r2SCAN ΔSCF run on monoclinic HfO₂, nearest-neighbor Ta_{Hf}–C_{O} pair, charge +3, on the O site with 3 Hf at 2.04 to 2.14 Å, atom: C with 2 O at 1.52 Å, 1 Ta at 2.03 Å and 2 Hf at 2.37 to 2.80 Å, part of the defect (remark: such values missed their lab check) finished: C 1s XPS chemical shift vs. interstitial C (q = +4) = -5.73 eV, C 1s BE shift due to initial-state effects, relative to the C_i defect at q = +4 = -4.86 eV, core-hole screening contribution to the C 1s binding-energy shift with respect to the carbon interstitial with charge +4 = -0.87 eV